| crystal | space group | case | method | remark | result | experimental value |
|---|---|---|---|---|---|---|
| orthorhombic YRe2SiC | Cmcm, orthorhombic | - | PBE | - | unit-cell edge length a 3.952 Å; lattice parameter b 10.93 Å; lattice parameter c 7.277 Å; D_calc 10.60 g cm⁻³; average distance from each atom to its closest neighbor 2.211 Å; mean bond length at the Y site for 4-fold coordination 2.726 Å | - |
| GeSi5N8 | Pm | O substituting for N (site 1 of 8), 1 in 24 | LDA | - | substitution energy E_sub 0.8 eV | - |
| orthorhombic TiVO4(100) | Pmn21, orthorhombic | t_film = 7.4 Å | PBEsol+U | - | max. atomic spin moment ms 1.532 Bohr magnetons | - |
| cobalt | - | (111)-oriented film, thickness ≈ 8 Å, Rh substituted for the outermost Co | PBE | - | magnetization M 1.2 μ_B/atom | - |
| silver chloride | - | (001)-oriented film, approximately 11 Å thick | PBE+D3 | - | electron affinity (EA) 4.5 eV | - |
| orthorhombic zirconium diboride | Cmmm, orthorhombic | - | revTPSS | - | density of electronic states g(E) within roughly 0.4 eV on either side of the Fermi level 0.096 states/eV per atom | - |
| monoclinic ordered W0.75Mo0.25S1.25Se0.75 | Pm, monoclinic | neutral point defect S_Se (next to 3 W), 24-atom cell, μi = μi(pure element) | rev-vdW-DF2 | - | E_form -0.6 eV | - |
| 3R-silver gallium oxide | - | point defect S_O, 1 of 14 replaced | PBEsol+D3(BJ) | doubtful: it includes the strain energy of another functional's geometry | substitution energy E_sub 2.6 eV | - |
| orthorhombic GeSi2N4 | Imma, orthorhombic | point defect C_N (next to 1 Ge and 3 Si), 6.25% C doping | PBE+D3 | doubtful | M_tot per cell 0.463 Bohr magnetons; max. atomic spin moment ms 0.214 Bohr magnetons | - |
| trigonal Au5CuSn6 | P-3m1, trigonal | - | PET-OMAD-S (machine-learned potential) | - | formation energy from the elements -0.2 eV/atom | - |
| strontium sulfide | - | (110)-oriented film, approximately 8 Å thick | optB88-vdW | - | ionization potential 4.4 eV | - |
| 2H-gallium arsenide(11-20) | - | t_film = 10.0 Å | HSE06@PBE | - | ionization potential 5.5 eV | GaAs (F-43m): ionisation energy = 5.56 eV |
| bcc Fe | Im-3m | - | MEAM (force field) | - | longitudinal acoustic velocity (polycrystalline average) 6.043 km/s; transverse elastic wave velocity in the polycrystal 3.304 km/s; Debye temperature from elastic constants 482.6 K | longitudinal speed of sound = 5.85 km/s (293 K, isotropic solid), transverse speed of sound = 3240 m/s (298 K, Armco iron), Debye temperature = 470 K (α) |
| monoclinic ordered In0.2Ga0.8P0.2Sb0.8(010) | Cm, monoclinic | t_film = 8.6 Å | PBEsol+D3(BJ) | doubtful: it includes the strain energy of another functional's geometry | γ_surf 0.8 J/m² | - |
| Hf2N2O | I4/mmm | (101) surface, 7.4 Å film | r²SCAN | - | electron affinity (EA) 2.2 eV | - |
| orthorhombic antimony telluride | Pnma, orthorhombic | two-dimensional crystal, 1-layer | revPBE+D3(BJ) | - | calculated minimum direct band gap 0.841 eV | - |